At the DFT-r2SCAN level, La2AuZnGe2 [Pmm2, No. 25] shows a DOS at the Fermi level of 0.53 per eV per atom.
According to DFT-HSE06, Na5WO6 [C2/m, No. 12] has a theoretical Eg of 0.36 eV.
According to r²SCAN+rVV10, Hg3ZrSe2Br6 [P21/c, No. 14] has a minimum mercury–selenium bond distance d_min of 2.52 Å and a minimum zirconium–bromine bond distance d_min of 2.62 Å.
According to DFT-r2SCAN, Zr5O2N5 [C2/m] has a volume-normalised absorption cross-section of a small spherical particle in water over 400–700 nm of 5.8 μm²/μm³ and a volume-normalised absorption cross-section of a small spherical particle in water over 700–1350 nm of 9.4 μm²/μm³.
According to DFT-r2SCAN, Ba2Rh5As4 [Fmmm, No. 69] has an unscreened Drude ħω_p of 3.09 eV, a minimum principal-axis bare plasma energy ħω_p,min of 2.34 eV, a lowest plasmon energy ħω_pl of 11.96 eV, a solar absorptance of an opaque sample of 49 %, a luminous transmittance of a 10 nm thick film of 33 % and a hyperbolic spectral bandwidth Δ(ħω) of 0.00 eV.
At the DFT-r2SCAN level, NiRh2Ir9 [P4/mmm, No. 123] shows a ρ × λ (worst axis) of 7.17 ×10⁻¹⁶ Ω m² and a transport spin polarization Pt of -18 %.
At the DFT-r2SCAN level, MoAs [P-6m2, No. 187] shows a ρ × λ (worst axis) of 14.1 ×10⁻¹⁶ Ω m².
At the DFT-r2SCAN level, MgNi4Bi [F-43m] shows an Im ε_inter at ħω = 0.5 eV of 127, an Im ε_inter at ħω = 0.75 eV of 56, an Im ε_inter at ħω = 1 eV of 50, an Im ε_inter at ħω = 1.25 eV of 55, an Im ε_inter at ħω = 1.5 eV of 36 and an Im ε_inter at ħω = 2 eV of 20.
At the r²SCAN+rVV10 level, SrCaIn2Br6 [R3, No. 146] shows an In 5s orbital occupancy per atom of 2.0, a DOS-weighted average of E − E_VBM over occupied In 5s states of -2.06 eV, an In 5p orbital occupancy per atom of 0.8, a Br 4p orbital occupancy per atom of 5.6 and a DOS-weighted average of E − E_VBM over occupied Br 4p states of -2.07 eV.
According to DFT-r2SCAN, LiAcPt2Si2 [P-3m1, No. 164] has a formation enthalpy of -1.00 eV/atom.
At the DFT-HSE06 level, Ti2RhIrAs2 [Pm, No. 6] shows a theoretical minimum direct energy gap of 1.73 eV, a theoretical SOC-corrected band gap of 1.65 eV and a theoretical lowest direct bandgap including spin-orbit interaction of 1.65 eV.
At the DFT-r2SCAN level, YAg6Ga2 [P4/mmm, No. 123] shows an Y 4d orbital occupancy per atom of 2.0, a centre of gravity of the occupied Y 4d states with respect to the Fermi energy of -2.12 eV, an Ag 4d orbital occupancy per atom of 9.8, a centre of gravity of the occupied Ag 4d states with respect to the Fermi energy of -4.95 eV, a Ga 4s orbital occupancy per atom of 1.2 and a centre of gravity of the occupied Ga 4s states with respect to the Fermi energy of -7.10 eV.
According to r²SCAN+rVV10, Au(AsF6)F [P21/c, No. 14] has a total magnetic moment per atom of 0.00 Bohr magnetons per atom.
According to DFT-r2SCAN, Cs8Au5H [I-4, No. 82] has an Au 5d PDOS at EF (states/eV/Au atom) of 0.011 and a H 1s PDOS at EF (states/eV/H atom) of 0.13.
According to DFT-HSE06, Li2SrHfCl8 [P-1, No. 2] has a theoretical Eg of 4.95 eV.
At the r²SCAN+U level, CaNiTi(PO4)3 [R3c, No. 161] shows a formation enthalpy of -2.59 eV/atom.
According to r²SCAN+rVV10, LiC5H3O2N4·2H2O [P1, No. 1] has an elastic constant C24 of -0.6 GPa, an elastic constant C25 of -2.5 GPa, an elastic constant C26 of -26.9 GPa, an elastic constant C34 of -7.0 GPa, an elastic constant C35 of -19.3 GPa and an elastic constant C36 of -2.2 GPa.
According to DFT-r2SCAN, MgNi8 [I4/mmm, No. 139] has a net magnetization of 0.55 T and a spin polarisation at the Fermi level of -69 %.
At the DFT-HSE06 level, BaMn2O4 [P21/m, No. 11] shows a largest unsigned sphere-projected magnetic moment among manganese sites of 3.33 μB.
According to DFT-r2SCAN, Ba2Ge5Si3O18 [P-6, No. 174] has a valence-band hole effective mass within the ab plane of 7.2 mₑ and a hole mass parallel to the c-axis of 1.9 mₑ.
According to DFT-r2SCAN, YbYGe2O7 [C2, No. 5] has a total magnetic moment per atom of 0.09 Bohr magnetons per atom.
At the DFT-r2SCAN level, Zr10WSb5 [I422, No. 97] shows a mean atoms-in-molecules (AIM) basin volume for Zr of 17.6 Å3, a mean atoms-in-molecules (AIM) basin volume for W of 26.3 Å3 and a mean atoms-in-molecules (AIM) basin volume for Sb of 30.1 Å3.
According to DFT-r2SCAN, ScZn11 [I41/amd] has a spectral reflectance R(λ) at 450 nm of 69 %, a spectral reflectance R(λ) at 550 nm of 68 %, a spectral reflectance R(λ) at 633 nm of 66 % and a spectral reflectance R(λ) at 650 nm of 65 %.
According to r²SCAN+rVV10, Lu2GeI2 [R-3m, No. 166] has a principal component of the electric field gradient at the lutetium site of 1.33 ×10²¹ V/m², an EFG asymmetry parameter η at the Lu site of 0.00, a magnitude of CQ(Lu) of 112 MHz, a highest Lu NQR frequency of 24.1 MHz, a principal component of the electric field gradient at the germanium site of 0.183 ×10²¹ V/m² and an EFG asymmetry parameter η at the Ge site of 0.00.